DFT results

We ran r2SCAN on Hf₃Pd₂CuZn₃ (P-62m) and found that its ΔHf is -0.47 eV atom⁻¹.
We ran r2SCAN + spin-orbit coupling on Hf2VFe3 (R-3m) and found that its magnetic anisotropy energy density is 4.84 MJ/m³, its magnetic anisotropy energy (MAE) is 0.67 meV per magnetic atom, its anisotropy field Ba is 24 T, its magnetic hardness parameter κ is 4.77, its theoretical maximum energy product is 53 kJ/m³ and its spin contribution to the magnetization is 0.52 T.
When CuMgF₅ (Immm) is calculated with r2SCAN, the average volume per atom is 12.0 Å³ per atom.
We ran r2SCAN+rVV10 on KLiAg2Cl6 (P1) and found that its real relative permittivity (n² − k²) at 633 nm is 0.14 and its imaginary part of the relative permittivity at 633 nm is 2.7.
We ran r2SCAN+rVV10 on PdGeTe₃ (C2/m) and found that its elastic stiffness C46 is 3.2 GPa.
When Li₄Sm₃Ge₄ (Immm) is calculated with r2SCAN, the elastic stiffness C11 is 139 GPa, the elastic stiffness C12 is 44.6 GPa, the elastic stiffness C13 is 24.5 GPa, the elastic stiffness C22 is 102 GPa, the elastic stiffness C23 is 22.6 GPa and the elastic stiffness C33 is 152 GPa.
When Ca2CoIrO6 (P-1) is calculated with r2SCAN+U, the electron DOS mass mde is 2.2 mₑ, the effective density of states in the conduction band at 300 K is 8e+19 per cm³, the gap to the next-higher conduction band in the same spin channel is 0.05 eV, the effective mass (holes) is 4.0 mₑ, the mdh* is 5.7 mₑ and the effective density of states in the valence band at 300 K is 3.4e+20 per cm³.
When BaPdBi₂ (Cmmm) is calculated with r2SCAN+rVV10 (remark: metallic, and in good metals electrons carry most of the heat), the bulk/shear modulus ratio is 2.61, the longitudinal wave velocity is 2.94 km/s, the transverse speed of sound is 1.48 km/s, the average acoustic velocity is 1.66 km/s, the Debye temperature is 158 K and the κ_min is 0.34 W m⁻¹ K⁻¹.